Crystal; Symmetry; Case; Functional; Remark; Result
rhombohedral MoV6; R-3; -1.5% (0001) biaxial strain; MACE-MPA-0 (machine-learned potential); -; V/N 13.6 A^3/atom
monoclinic PbMgCs2SeS3; Cm; -; DD-RSH-CAM; -; computed E_gap 3.16 eV
AlPS2Se2; P1; -; PET-OMAD-S (machine-learned potential); -; "Voigt–Reuss–Hill shear modulus 13.88 GPa; E_Hill 34.48 GPa; Poisson's ratio (Voigt–Reuss–Hill average) 0.242; polycrystalline P-wave velocity 3.537 km/s; transverse sound velocity v_t of the polycrystalline aggregate 2.065 km/s; Debye temperature from elastic constants 237.0 K"
rhombohedral BiCsSTe; R3m; -; DFT (LDA); -; min. optical phonon freq. at Γ (imag. as negative) 48.76 cm-1
monoclinic PbSnCs2Sb2; Pm; -; DFT (LDA); -; highest Γ-point phonon frequency of the simulation cell 160.9 cm-1
monoclinic Al2Ni2Ba; C2/m; -; hybrid DFT (HSE06); -; electronic density of states near the Fermi level (within about 0.2 eV) 0.469 states/eV per atom
orthorhombic Ti3B4; Immm; -; SG4; -; V/N 9.5 A^3/atom
orthorhombic GaIn4PAs4; Imm2; -2.4% [010] uniaxial strain, lateral dimensions fixed; DFT (r2SCAN); without LO-TO splitting; top zone-centre optical mode 328 cm-1
CaP3; C2/m; -; PET-OMat-S (machine-learned potential); without LO-TO splitting; top zone-centre optical mode 435 cm-1
rock-salt InP; Fm-3m; -; DFT (r2SCAN); -; "electronic density of states near the Fermi level (within about 0.2 eV) 0.507 states/eV per atom; average v_F 6.991 10⁵ m/s"
monoclinic AgMgSe2O6; C2/m; ε_[100] = +2.4%, uniaxial; DFT (PBEsol); -; min. optical phonon freq. at Γ (imag. as negative) 98.57 cm-1
HgP2; Pna21; -; DFT (PBEsol); doubtful; electron effective mass m* 0.23 m0
BeCuP; P63mc; -; DFT (PBEsol); -; bulk modulus 88 GPa
MgCu5; Cmmm; -; DFT (r2SCAN); -; min. optical phonon freq. at Γ (imag. as negative) 141.4 cm-1
tetragonal SnGaAg2Sr; I4mm; constrained to the SrAg2GaGe lattice; hybrid DFT (HSE06); -; electronic density of states near the Fermi level (within about 0.2 eV) 0.330 states/eV per atom
trigonal In2Cu3Ni; P-3m1; +2.4% (10-10) biaxial strain; DFT (r2SCAN); -; computed E_gap 0.00 eV